First-principles data

Compound	System	Functional	Remark	Nuclear quadrupole coupling constant C_Q of ¹⁷O [MHz]	η (EFG)
low-density non-crystalline InGaZnO4 (mass density 5.24 g/cm³)	O atom (bonded to 3 In and 1 Ga at 2.08 to 2.17 Å), defect-free, melt-quenched sample 7	r²SCAN	such values missed their lab check; a learned potential made the glass	-2.63	0.80